First-principles data

| Compound | Space group | System | Method | Remark | Result |
|---|---|---|---|---|---|
| W (tungsten) | Im-3m, No. 229 | Sc solute substituting for W at the 71° mixed dislocation with Burgers vector 1/2⟨111⟩, b = 1/2⟨111⟩, line direction ⟨111⟩, slip plane (110), defect spacing of 8.2 Å along the line | DFT (PBEsol) | the same calculation in r2SCAN missed its lab check | dislocation binding energy Eb (Eb > 0 means attraction) 0.71 eV |
| Si (silicon) | Fd-3m, No. 227 | helium interstitial at the extrinsic Frank partial, Burgers vector 1/3⟨111⟩, line along ⟨110⟩, fault plane (111), core structure: 5/7 ring, with every atom fourfold, one defect per 15.4 Å of line | r2SCAN meta-GGA | this method missed its lab check | binding energy to the dislocation (positive = attractive) at a Fermi level 0.16 eV above the VBM 0.39 eV; binding energy to the dislocation (positive = attractive) at a Fermi level 0.42 eV above the VBM 0.39 eV |
| SiC (silicon carbide) | F-43m, No. 216 | Si-site Ge at the Si core of the 90° Lomer dislocation, Burgers vector 1/2⟨110⟩, line along ⟨110⟩, glide plane (001), core structure: 5/7 ring, one defect per 12.3 Å of line | HSE06 on r2SCAN geometries | the same calculation in r2SCAN missed its lab check in Si; the crystal between the cell's cores is strongly sheared | binding energy to the dislocation (positive = attractive) at a Fermi level 0.34 eV above the VBM 0.44 eV; binding energy to the dislocation (positive = attractive) at a Fermi level 2.18 eV above the VBM 0.44 eV |
| GaP (gallium phosphide) | F-43m, No. 216 | P-site Si at the P core of the 90° Lomer dislocation, Burgers vector 1/2⟨110⟩, line along ⟨110⟩, glide plane (001), core structure: 5/7 ring, one defect per 15.4 Å of line | HSE06 on r2SCAN geometries | the same calculation in r2SCAN missed its lab check in Si; includes the potential of a charged line, which depends on the cell; the crystal between the cell's cores is strongly sheared | defect–dislocation interaction energy at defect charge q = -1, with attraction counted as positive 1.01 eV |